According to r2SCAN+rVV10, a surface Ir atom (bonded to 9 Ir, and to O of the adsorbate; 1.2 Å below the adsorbate-free surface's top heavy atom) beside intact adsorbed MoOCl4 on Ir(111) with one fcc-bound O atom per four top-layer Ir atoms (2×2 periodicity) (surface coverage 0.98 nm⁻²) (remark: at best metastable, as a reacted form is lower) has a d$_{min}$(Ir–Ir) of 2.70 angstrom, a length of the longest iridium–iridium bond of 2.77 angstrom and an Ir(surface)-O(adsorbate) bond distance of 2.13 angstrom.